r²SCAN run on LiAgCrF6 (P-31c, no. 163) finished: net moment = 0.22 μB/atom
r²SCAN run on Li5Fe7O12 (C2, no. 5) finished: net moment = 0.54 μB/atom